First-principles data

r2SCAN with HSE06 band edges + a polaron self-interaction correction predicts that La on Sn's site in Zn2SnO4 (P4122) (remark: such peaks were too low in GaN; this method missed its lab check on levels) has an emission maximum assuming radiative electron capture by a center of charge 0 of 1.53 eV. r2SCAN+rVV10 with HSE06 band edges predicts that a substitutional iron impurity at the cadmium site (Fe_{Cd}) in ordered Mg0.75Cd0.25Te (P-43m) (ordered phase of the alloy) (remark: such peaks were too low in GaN; this method missed its lab check on levels) has an emission maximum assuming radiative electron capture by a center of charge +1 of 1.74 eV. r2SCAN+rVV10 with HSE06 band edges predicts that a substitutional rhodium impurity at the germanium site (Rh_{Ge}) in ordered GeSe0.25S0.75 (P-1) (chemically ordered alloy, 2i lattice site, coordination shell of 2 S and 1 Se with mean radius 2.48 Å) (remark: a lower state may be missing; such peaks were too low in GaN) has an emission maximum assuming radiative electron capture by a center of charge 0 of 0.56 eV. r2SCAN+rVV10 with HSE06 band edges gives a ruthenium interstitial (Ru_{i}) in Bi3SbTe6 (R-3m) (ordered phase of the alloy) (remark: a lower state may be missing; a charge may not be stable; such peaks were too low in GaN; this method missed its lab check on levels) a PL peak position for radiative hole capture by the +1 charge state of 0.29 eV.